## C18H10F3NO6S4 [P-1]
optPBE-vdW results
hole conductivity effective mass (directional harmonic mean): 7.210 mₑ

## YCuSnS3 [P21/m]
r2SCAN results
hole conductivity effective mass (directional harmonic mean): 0.801 mₑ

## Al<sub>4</sub>GaNP<sub>4</sub> [Imm2], uniaxial strain ε = +2% along [001]
TASK results
hole conductivity effective mass (directional harmonic mean): 0.428 mₑ

## AlB4N5 [I-4m2], -1.5% biaxial strain in the (100) plane
LAK results
hole conductivity effective mass (directional harmonic mean): 0.925 mₑ
strain energy: 9.141 meV per atom
mean biaxial stress (tension positive): -14.09 GPa